Simulation summary

We ran DFT (r2SCAN) on the point defect In_Mg (next to 4 Mg and 12 Zn) in Mg3TiZn8 (P3m1) (1 out of 9) and found that its lattice parameter along the a axis is 5.101 angstrom, its lattice constant c is 8.365 angstrom, its avg. dopant–NN distance (16 neighbors) is 3.068 angstrom and its atomic volume change ΔΩ/Ω_0 is 0.583 %.
When the point defect Y_Nb in wolframite-type ScNbO4 (P2/c) (1 out of 4) is calculated with DFT (r2SCAN), the lattice parameter along the a axis is 4.898 angstrom, the b-axis length is 5.751 angstrom, the lattice constant c is 5.207 angstrom, the avg. dopant–NN distance (6 neighbors) is 2.244 angstrom and the atomic volume change ΔΩ/Ω_0 is 4.580 %.
When YMn2Si (R3m) is calculated with DFT (PBEsol), the lattice parameter along the a axis is 3.846 angstrom, the lattice constant c is 15.13 angstrom, the mass density is 5.831 g cm⁻³, the average nearest-neighbour interatomic distance is 2.450 angstrom and the minimum distance between any two atoms is 2.251 angstrom.
We ran DFT (r2SCAN) on Zr4NbCN4 (R3m) and found that its lattice parameter along the a axis is 3.242 angstrom and its lattice constant c is 39.47 angstrom.